Simulation summary

Task: estimate the r2SCAN meta-GGA result for F4 K1 Mo1 (C2/m).
Answer: maximum local magnetic moment 1.66 μ_B, net magnetization 0.00 T and FM stabilisation energy against the most favourable competing order -30 meV per magnetic atom

Q: What does G₀W₀@r2SCAN give for Ga1 Na1 O1 S1 (Pmc21)?
A: The lowest direct r2SCAN+G0W0 bandgap is 5.00 eV and the Eg,dir − Eg (G0W0 on r2SCAN) is 0.06 eV.

Q: What does r2SCAN+U give for Ba1 Fe2 La1 O6 (P4/mmm) (remark: the magnetic order is undecided)?
A: The net spin moment is 0.90 Bohr magnetons per atom.

Q: What does DFT (PBE) give for ZnAl2O4 spinel?
A: The formation energy per atom is -2.60 eV per atom.
Experiment gives ZnAl2O4 (Fd-3m) a formation enthalpy of -493.6 kcal/mol, or -3.058 eV/atom (gahnite, 298 K).